Formula & Space group & System & Method & Remark & Result \\
\hline
all-amorphous HfO2-on-Al2O3 stack & - & O atom (bonded to 3 Al at 1.74 to 1.88 Å; 2.5 Å from the defect's centre; 2.0 Å into the amorphous Al2O3 from the interface) at an O vacancy (charge +2; 0.1 Å into the amorphous Al2O3 from the interface) in a stack & HSE06 ΔSCF & atoms' shifts narrowly missed their lab check; one small model of the interface; includes a wider rearrangement of the stack; atoms move off their sites; a lower structure may be missing & O 1s BE shift (reference: mean peak position inside the amorphous Al2O3, defect absent) 0.63 eV \\
isolated Na adatom on clean m-ZrO2(-111) & - & - & transition-state theory on rev-vdW-DF2 with r2SCAN+rVV10's prefactor & the same calculation in r2SCAN+rVV10 missed its lab check on barriers & surface-diffusion hop rate per path, second-lowest-barrier direction, 25 °C 93000 s⁻¹; surface-diffusion hop rate per path, second-lowest-barrier direction, 100 °C 4.3e+06 s⁻¹; surface-diffusion hop rate per path, second-lowest-barrier direction, 250 °C 3.4e+08 s⁻¹; surface-diffusion hop rate per path, second-lowest-barrier direction, 400 °C 3.8e+09 s⁻¹ \\
a-Ga-Zn-O (cation ratio Ga:Zn = 5:1) & - & Ga atom (with a share of the trapped electrons; neighbours O at 1.88, 1.91 and 1.96 Å; nearest metal Zn at 2.36 Å; 3.47 Å from the defect) at interstitial H (charge -1; as a hydroxyl; nearest metals Zn at 2.2 Å, Ga at 2.6 Å, Ga at 2.7 Å, Ga at 2.8 Å and Ga at 2.9 Å) & r2SCAN meta-GGA & such values missed their lab check; a learned potential made the glass; metals trap two of the electrons; includes a lasting rearrangement of the glass & gallium-71 quadrupolar coupling C_Q -29.6 MHz; EFG asymmetry parameter η 0.26 \\
a-InGaZnO4 model prepared by cooling at 3 K/ps & - & O atom (neighbours Ga at 1.81 Å (which has 5 O), Ga at 1.83 Å (3 O), In at 2.17 Å (5 O); 3.46 Å from the defect) at an O vacancy holding one H (charge -1; as H on metal; the missing O was bonded to 3 Ga; nearest metals Ga at 1.7 Å, Ga at 2.0 Å, Ga at 2.2 Å, Ga at 3.0 Å and Zn at 3.3 Å) & HSE06 on r2SCAN geometries & such values missed their lab check; a learned potential made the glass; metals trap two of the electrons, and in HSE06 such forms are almost never as stable as charge +1 & nuclear quadrupole coupling constant C_Q of ¹⁷O 4.33 MHz; EFG asymmetry parameter η 0.55 \\
isolated Sb adatom on the clean p(2×2) buckled-dimer Si(100) surface & - & - & r2SCAN+rVV10 & may depend on the cell and k-mesh & dTS(ad–Si), shortest, lowest-barrier hop 2.78 angstrom; Δz from the clean surface's topmost atom, at the saddle point of the hop with the lowest activation energy 1.41 angstrom; QTAIM (Bader) charge at the saddle point of the lowest-barrier hop 0.20 e; adatom local spin magnetic moment, magnitude, by Hirshfeld analysis at the saddle of the minimum-barrier hop 0.00 Bohr magnetons \\
zinc-blende CdTe & F-43m & Ir on Cd's site & r2SCAN+rVV10 & - & Bader charge on Ir for defect charge state q = +2 -0.22 e; Bader charge on Ir for defect charge state q = 0 -0.14 e; Bader charge on Ir for defect charge state q = -1 -0.31 e \\
amorphous In-Ga-Zn oxide (In:Ga:Zn = 3:1:1) & - & O atom (bonded to 2 In and 2 Zn; to 2 In and 1 Zn without the defect; 2.55 Å from the defect) at an O vacancy with one H 3.9 Å away (charge +1; as H on metal; the missing O was bonded to 1 In and 3 Zn; the metals nearest to the vacant site are Zn at 2.0 Å, Zn at 2.1 Å, Zn at 2.4 Å, In at 2.5 Å and In at 3.0 Å) & LAK on r2SCAN geometries & such values missed their lab check; a learned potential made the glass; the sign means little, as η is near 1 & nuclear quadrupole coupling constant C_Q of ¹⁷O 3.81 MHz \\
(110)-stacked superlattice of perovskite-structured SrTiO3 and SrSnO3 & - & cation planes per layer: 1 and 1, stress: zero, space group: P21, axes: pseudocubic with a ≤ b & DFT (PBEsol) & the same calculation in r2SCAN+rVV10 missed its lab check; omits the quantum motion that keeps real SrTiO3 non-polar & polar soft-mode frequency ωSM along a 95 1/cm; soft-mode wavenumber along b 95 1/cm; frequency of the soft mode polarized along c 141 1/cm; fraction of the a-axis ionic permittivity due to the soft mode 0.15; b-axis soft-mode contribution normalized to the b-axis ionic dielectric constant 0.10; soft-mode fraction of the ionic dielectric constant along c 0.26 \\
rhombohedral Sb2Te3 & R-3m & Bi on Sb's site & HSE06 hybrid DFT & this method missed its lab check & single stable charge state of the dopant 0.00 e \\
monoclinic Ga2O3 & - & point defect Mo_{Ga}, charge 0, spin 3/2, on the Ga site with 6 O at a mean 2.00 Å, about Cs symmetry, nucleus: Mo with 6 O at 2.06 to 2.13 Å, part of the defect and with the most spin & PBEsol on HSE06 geometries & not checked against measurements & molybdenum-95 NQCC -2.43 MHz \\
wurtzite Zn0.67Mg0.33O(0001) sandwiched between short-circuited N-terminated WN(0001) electrodes & - & 8 cation planes thick, ordered alloy with zigzag chains of the rarer cation, NiAs-type WN strained to fit the film, abrupt single-domain model, at the interface that the polarization points away from & r2SCAN+rVV10 & not checked against measurements; an electrode reconstructed & N_contacts/A for Mg(film)–W(electrode) 3.7 per nm²; d_min(Mg_film–W_electrode) 3.61 angstrom; average length of interfacial contacts between Mg atoms of the film and W atoms of the electrode 3.61 angstrom \\
CuAl2 & I4/mcm, #140 & randomly placed Sb atoms on Al sites, Al-site fraction 4%, overall site fraction 2.9/100 & DFT (PBEsol) & - & density of states at the Fermi level 0.32 states/(eV atom) \\
near-interfacial O_i defect in an a-Hf0.5Zr0.5O2/a-SiO2 stack & - & on the a-Hf0.5Zr0.5O2 side, 5.8 Å from interface 2, bonds: 2 O at charge +2, 1 Hf and 2 Zr at charge -2 & r2SCAN meta-GGA & one site in one model; a metastable level in HSE06; the glass itself may hold the carrier; its depth differs with its charge; the same calculation in HSE06 missed its lab check & defect level (+2/+1) above EV of a-Hf0.5Zr0.5O2 0.56 eV; defect level (+1/0) above EV of a-Hf0.5Zr0.5O2 0.30 eV \\
Si0.5Ge0.5(100), with OH on each dimer's Si and H on its Ge, on alternate sides of the row & - & Cl atom (bonded to Ge of the surface) of reacted Cl2 (split into Cl (on Ge) and Cl (on Si)), coverage 0.82 per nm² & r2SCAN ΔSCF on r2SCAN+rVV10 geometries & not checked against measurements; one random arrangement of the alloy; other products may be lower & Cl 2p3/2 binding energy shift relative to Cl bonded to Cl in gas-phase Cl2 -4.69 eV; initial-state Cl 2p3/2 CLS vs Cl bonded to Cl in Cl2(g) -2.02 eV; screening contribution to the Cl 2p3/2 binding energy shift vs. Cl bonded to Cl in gaseous Cl2 -2.67 eV \\
bixbyite In2O3 & Ia-3 & Ti on In's site next to Zn on In's site, charge +1, spin 1/2, on the In site with 6 O at a mean 2.19 Å and the In site with 6 O at a mean 2.19 Å, about C1 symmetry, nucleus: In with 6 O at 2.12 to 2.29 Å, 4.79 Å from the atom with the most spin & PBEsol on HSE06 geometries & a lower, rearranged state exists & NQCC of ¹¹⁵In -114 MHz; Voronoi atomic spin population ρ 0.002 electrons \\
gaseous AsEt3 & - & name: triethylarsine & G0W0@ωB97X-D3(BJ)//ωB97X-D3(BJ) & - & negative of the energy of occupied level 7 relative to vacuum, counted from the highest, degenerate levels grouped 14.8 eV; negative of the energy of occupied level 8 relative to vacuum, counted from the highest, degenerate levels grouped 15.3 eV; negative of the energy of occupied level 9 relative to vacuum, counted from the highest, degenerate levels grouped 17.4 eV \\
a-SiO_x with x = 1.75 (simulation cell: Si40O70) & - & reaction Si-Si + NH3 → Si-NH2 + H-Si of one molecule with one Si-Si bond, lowest-lying among such bonds considered & PBE0-D3(BJ) on r2SCAN+rVV10 geometries & barely checked against measurements; the glass is a bond-switching model; probably about 0.2 eV too low, to judge by coupled cluster on molecules & transition-state energy relative to the gas-phase molecule and pristine glass 1.41 eV \\
In3AlAs4 & P-43m & Bi on Al's site, an ordered alloy & r2SCAN+rVV10 with HSE06 band edges & spin-orbit coupling matters here, and is left out; a charge may not be stable & trap level Et − Ev (+1/+2) 0.16 eV; trap depth Ec − Et (+1/+2) 0.88 eV \\
vertical stack of monolayer SnSe2 (top) and polar monolayer CuBiP2Se6 (bottom) & - & cells: √3×√3 on 1×1, rotation: 30°, strained to fit: polar layer, its dipole: toward SnSe2, its contact side: with Cu & rev-vdW-DF2 & not checked against measurements & electrostatic potential difference (top vacuum minus bottom vacuum) 0.077 V \\
the reaction AlCl3* → AlCl2* + Cl* on Al-terminated Al3Ti(110) precovered with 15.0 F per nm² & - & 1.4 nm² cell & harmonic transition-state theory on optB88-vdW//rev-vdW-DF2 & the same calculation in rev-vdW-DF2 missed its lab check on clean surfaces' barriers; the saddle has no imaginary mode on a rigid slab; the surface itself rearranges; counts from the reactant's rearranged layer; may include a further rebuilding of the surface; any barrier to entering the layer is left out; may be too fast, as any rise to the separated fragments isn't counted & base-10 logarithm of the reaction probability per incident gas molecule at 300 °C, if not blocked by the layer 0.0 \\
ZrN & Fm-3m, #225 & constant hydrostatic P = 8 GPa, tension ∥ [111], other σij relaxed, σ and ε referenced to the state under P alone & r2SCAN meta-GGA & - & [1-10] lateral strain at a longitudinal tensile strain of 1% -0.3 %; [1-10] lateral strain at a longitudinal tensile strain of 2.5% -0.7 %; [1-10] lateral strain at a longitudinal tensile strain of 5% -1.4 %; [1-10] lateral strain at a longitudinal tensile strain of 7.5% -2.1 %; [1-10] lateral strain at a longitudinal tensile strain of 10% -2.6 %; [1-10] lateral strain at a longitudinal tensile strain of 12.5% -3.1 % \\
a shorted capacitor of wurtzite AlN (0001) between Pt(111) electrodes & - & 8 cation planes thick, fcc Pt strained to fit the film, abrupt single-domain model, with 1 N removed and 1 O added for each outermost cation at its top interface, polarized away from the top interface, planes counted from the interface that the polarization points away from & r2SCAN+rVV10 & not checked against measurements; an electrode reconstructed & electronic density of states D(EF) in cation layer 1 0.0062 per eV per cation; electronic density of states D(EF) in cation layer 2 0.00041 per eV per cation; electronic density of states D(EF) in cation layer 3 6.3e-05 per eV per cation; electronic density of states D(EF) in cation layer 4 2.7e-05 per eV per cation; electronic density of states D(EF) in cation layer 5 0.00010 per eV per cation; electronic density of states D(EF) in cation layer 6 0.00055 per eV per cation \\
the gas-phase abstraction Al(N(CH3)2)3 + CH3 → Al(CH3NCH2)(N(CH3)2)2 + CH4 & - & - & r2SCAN-D4//ωB97X-D3(BJ) & the same calculation in ωB97M-V missed its lab check on activation energies & doublet TS enthalpy relative to isolated reactants (T = 298 K) 16.5 kJ/mol \\
Ru(0001), with a quarter layer of O in hcp hollows (2×2) & - & band of the C-C stretch of CH bonded to two C and Pt (mixed with the bend of CH bonded to two C and Pt; the 2nd highest in wavenumber of 3 such; 2 modes per cell) at the reacting site after the step Pt(MeCp)Me3 → Pt(MeCp)Me2* + Me*, 1.0 nm² supercell & r2SCAN+rVV10 & such values missed their lab check in r2SCAN+rVV10; the product may have lower forms & intensity-weighted mean harmonic frequency 1361 1/cm; harmonic frequency with H replaced by D 1330 1/cm \\